Calculated properties

substitutional carbon (C_O) near the interface in an amorphous Al<sub>2</sub>O<sub>3</sub>-on-InGa<sub>3</sub>Zn<sub>2</sub>O<sub>8</sub> stack, both layers amorphous, 1.0 Å from interface 1 on the amorphous InGa<sub>3</sub>Zn<sub>2</sub>O<sub>8</sub> side
functional: DFT-r2SCAN
remark: one site in one model; one charge is only metastable; the glass itself may hold the carrier; the same calculation in HSE06 missed its lab check
thermodynamic charge-state transition energy (-1/-2) measured from the valence band top of amorphous InGa<sub>3</sub>Zn<sub>2</sub>O<sub>8</sub>: 1.96 eV